With HSE06, we obtain for Br2 Cs1 Ge1 I1 (P4/mmm, no. 123) a calculated minimum direct band gap of 0.68 eV.
With r2SCAN, we obtain for Ir2 Pb1 S4 (Fd$\bar{3}$m, no. 227) (spin-restricted) a calculated minimum direct band gap of 0.55 eV.
With HSE06, we obtain for potassium dichloroargentate(I) (KAgCl$_{2}$) (I4$_{1}$/amd, no. 141) a calculated minimum direct band gap of 4.74 eV.
Calculations on Ba3 In2 O4 Te2 (Amm2, no. 38) with r2SCAN+rVV10 yield a calculated minimum direct band gap of 2.16 eV.
With HSE06+D3, we obtain for Br4 Pd1 Pt1 (P$\bar{1}$, no. 2) a calculated minimum direct band gap of 1.80 eV, a calculated fundamental gap including spin–orbit effects of 1.37 eV, a crystallographic density D$_{x}$ of 6.95 g/cm^3 and a formation energy ΔE$_{cp}$ relative to the most competing phases of 7 meV atom⁻¹.
Calculations on rock-salt AgBr (Fm-3m) with HSE06 yield a calculated minimum direct band gap of 3.82 eV. Measurements on AgBr (phase not stated) find a smallest direct gap of 4.44 eV (4.2 K, exciton peak plus binding energy, optical absorption).
Calculations on cubic perovskite caesium magnesium fluoride with HSE06 yield a calculated minimum direct band gap of 9.20 eV.
Calculations on elemental iodine (I) (Cmcm, no. 63) with HSE06 yield a calculated minimum direct band gap of 2.03 eV. Experimentally, I (Cmce) has a band gap of 1.35 eV (electrical and photoconductivity measurements).
Calculations on F6 Mg1 Pb2 (P3m1, no. 156) with HSE06 yield a calculated minimum direct band gap of 6.35 eV.
With r2SCAN, we obtain for H7 Mn1 Nb1 (C2/c, no. 15) a calculated minimum direct band gap of 0.51 eV.
Calculations on Be2 Ca1 Sb2 (P$\bar{3}$m1, no. 164) with r2SCAN+rVV10 yield a calculated minimum direct band gap of 1.28 eV.
Calculations on Ca2 P2 Sr1 (P$\bar{3}$m1, no. 164) with HSE06 yield a calculated minimum direct band gap of 2.74 eV.